DFT results

## C8H10ClN3O in P-1
r2SCAN+rVV10 shifted to the HSE06 gap results
n(589 nm) at 43° from the b axis: 1.55
n(589 nm) at 48° from the b axis: 1.88
n (λ = 589 nm, E at 34° to a): 2.09

## BaSrH2Se in Cmcm
r2SCAN shifted to the HSE06 gap results
refractive index n along [100] at λ = 589 nm: 2.16
refractive index n_b at 589 nm: 2.10
index of refraction for c-polarized light (589 nm): 2.15

## CsAgCl4 in C2/c
r2SCAN+rVV10 shifted to the HSE06 gap results
index of refraction for c-polarized light (589 nm): 2.21
refractive index n_b at 589 nm: 2.52
refractive index at 589 nm normal to the bc plane: 2.91

## NbIBrCl2 in Immm
r2SCAN+rVV10 shifted to the HSE06 gap results
refractive index n along [100] at λ = 589 nm: 2.89
refractive index n_b at 589 nm: 2.57
index of refraction for c-polarized light (589 nm): 2.53

## ScInS3 in P21/m
r2SCAN+rVV10 shifted to the HSE06 gap results
index of refraction for c-polarized light (589 nm): 2.53
refractive index n_b at 589 nm: 2.57
refractive index at 589 nm normal to the bc plane: 2.66

## CaAtCl in C2/m
r2SCAN+rVV10 shifted to the HSE06 gap results
n (λ = 589 nm, E at 25° to a): 1.96
n(589 nm) at 46° from c: 1.97
refractive index n_b at 589 nm: 1.99

## Ba5Sn2P6 in Pbam
r2SCAN+rVV10 shifted to the HSE06 gap results
refractive index n along [100] at λ = 589 nm: 3.37
refractive index n_b at 589 nm: 3.39
index of refraction for c-polarized light (589 nm): 3.68

## YbCO3 in Pmmn
r2SCAN shifted to the HSE06 gap + spin-orbit coupling results
refractive index n along [100] at λ = 589 nm: 2.11
refractive index n_b at 589 nm: 2.24
index of refraction for c-polarized light (589 nm): 2.24

## Ba2Sr3As4 in P21/c
r2SCAN+rVV10 shifted to the HSE06 gap results
589 nm index of refraction with vibration direction approximately normal to (100): 3.17
n(589 nm) at 7° from c: 3.31
refractive index n_b at 589 nm: 3.41

## Tl2Mg3Br8 in C2/m
r2SCAN+rVV10 shifted to the HSE06 gap results
refractive index n_b at 589 nm: 1.92
index of refraction for c-polarized light (589 nm): 1.93
refractive index at 589 nm normal to the bc plane: 2.01

## CaMn5Br12 in C2/m
r2SCAN+U+rVV10 shifted to the HSE06 gap results
refractive index along c* at a wavelength of 589 nm: 1.93
refractive index n along [100] at λ = 589 nm: 1.98
refractive index n_b at 589 nm: 1.98

## Ag3AsS3 in R3c
r2SCAN shifted to the HSE06 gap results
refractive index perpendicular to the c axis at 589 nm: 3.04
index of refraction for c-polarized light (589 nm): 2.78
experiment: refractive index 3.018 (at 633 nm, in the basal plane), refractive index 2.711 (proustite, at 671 nm, along c, Li line)